Simulation summary

Q: What does GFN1-xTB (tight binding) give for Bi2Te5 (C2/m)?
A: The volume per atom is 29.8 Å³/atom.

Q: What does HISS give for In5As2Sb3 (Imm2)?
A: The volume per atom is 31.6 Å³/atom.

Q: What does r2SCAN give for Zn7S3SeTe3 (R3m)?
A: The volume per atom is 23.8 Å³/atom.

Q: What does PBEsol give for HfRhCuSn (F-43m)?
A: The volume per atom is 16.2 Å³/atom.